Within LDA, Al2CGa(10-10) (P63/mmc) (slab thickness = 5.3 Å) is found to have a workfunction of 4.17 eV.
IrNi5Zn4(1 1 0) (P4/mmm) (slab thickness = 5.6 Å) was studied in r2SCAN, where its average nearest-neighbor distance equals 2.453 Å, its height difference between the highest and lowest nuclei in the film equals 3.938 Å and its smallest interatomic separation equals 2.391 Å.
Sr2Cu2SSeF2 (P4mm) was studied in PBEsol, where its computed energy band gap equals 1.48 eV.
Within PBEsol+DMFT, Hf3Cr2FeAu3Si6 (F222) is found to have a largest lasting magnetic moment of any d shell in the paramagnetic regime of 2.745 Bohr magnetons and a largest unscreened (instantaneous) d-shell local moment of 3.158 Bohr magnetons.
Within HSE06, V3W3Ge2 (R32) is found to have a DOS within ~0.2 eV of EF of 0.319 states/eV per atom.
Within HSE06, a vanadium dopant on a tungsten site in Mo5W4 (I4/mmm) (12.5% V-doped) is found to have a DOS within ~0.4 eV of EF of 0.409 states/eV per atom.
AcAsOZn(1 0 1) (P4/nmm) (slab thickness = 3.8 Å) was studied in BEEF-vdW, where its ionization potential (IP) equals 3.88 eV.
Within r²SCAN+rVV10, P substituting for Ge in Ni2GeO4 (Fd-3m) (1 in 8) is found to have a total spin magnetic moment of the cell of 31.07 Bohr magnetons and a largest atomic spin magnetic moment of 1.664 Bohr magnetons.